compound	space group	case	theory	remark	cell volume per atom [A^3/atom]
WCl₃Br	C2/m	at 1 GPa	HSE06+D3	-	24.1
RhAl₂Cu₂	P4/m	-0.5% (001) biaxial strain	GGA-PBEsol	-	12.9
NdPd₂Pb₂	I4/mmm	-	HSE06 hybrid DFT	not the ground state; doubtful: the cell isn't fully relaxed	24.7
Pt3In2	P63/mmc	-1% uniaxial strain along [1-100]	PET-OMat-S (machine-learned potential)	-	19.4